Simulation summary

## CrNbO4 in I-4m2, N substituting for O (next to 1 Cr and 2 Nb), 5% N
DFT-r2SCAN results
mean density of states in a window of roughly ±0.4 eV centred on EF: 0.236 states/eV per atom
spin polarization ratio near the Fermi energy: 99.99 %
net μ_spin per cell: 14 μB
maximum local spin moment: 2.725 μB

## C3GeSi6 in Cm, no. 8
DFT-PBE results
remark: doubtful
mean density of states in a window of roughly ±0.4 eV centred on EF: 0.172 states/eV per atom

## FePt2Ni in C2/m, no. 12
DFT-r2SCAN results
mean density of states in a window of roughly ±0.4 eV centred on EF: 0.623 states/eV per atom
spin polarization ratio near the Fermi energy: -52.87 %
maximum local spin moment: 3.448 μB

## Mn2FeCoNi12 in I4/mmm, no. 139
PBE+rVV10L results
mean density of states in a window of roughly ±0.4 eV centred on EF: 1.024 states/eV per atom
spin polarization ratio near the Fermi energy: -37.02 %
maximum local spin moment: 3.249 μB

## Ga4Al2N5P in P3m1, no. 156, Zn replacing Al (next to 4 N), site fraction 1/8
r²SCAN+rVV10 results
mean density of states in a window of roughly ±0.4 eV centred on EF: 0.035 states/eV per atom

## Hf2ZrSe3Te3 in Cm, no. 8, As replacing Te (next to 3 Hf), with 16.7% arsenic
optB88-vdW results
mean density of states in a window of roughly ±0.4 eV centred on EF: 0.229 states/eV per atom

## La2BiO2 in I4/mmm, Sb substituting for Bi, 1 in 5
DFT-r2SCAN results
mean density of states in a window of roughly ±0.4 eV centred on EF: 0.159 states/eV per atom

## WMoN2 in P3m1, no. 156, neutral vacancy on the W sublattice (site 1 of 2), simulation box of 32 atoms
DFT-PBEsol results
mean density of states in a window of roughly ±0.4 eV centred on EF: 0.355 states/eV per atom

## ZrTa2C3 in P-3m1, no. 164, W replacing Ta, site fraction 1/8
WC results
mean density of states in a window of roughly ±0.4 eV centred on EF: 0.310 states/eV per atom

## In3P2As in I4/mmm, no. 139, Pb replacing In (next to 4 As and 2 P), with 16.7% lead
LAK results
mean density of states in a window of roughly ±0.4 eV centred on EF: 0.435 states/eV per atom

## MoTaS3Se in P3m1, no. 156, I replacing Se, site fraction 1/4
optB88-vdW results
mean density of states in a window of roughly ±0.4 eV centred on EF: 0.368 states/eV per atom

## ThSc3As4 in Pm-3m, Sn substituting for As (next to 6 Sc), 25% Sn
DFT-PBEsol results
mean density of states in a window of roughly ±0.4 eV centred on EF: 0.314 states/eV per atom